First-principles data

formula & symmetry & system & functional & net spin magnetisation per cell [μ_B] & maximum atom-resolved spin moment [μ_B] \\
\hline
tetragonal ordered Ge0.5Si2.5N4 & I-4 & neutral point defect V_{N} (next to 3 Si), 28 atoms/cell & DFT-PBE & 1 & 0.183 \\
orthorhombic silica & Ima2 & neutral point defect V_{Si}, 48 atoms/cell & DFT-PBE & 4 & 0.878 \\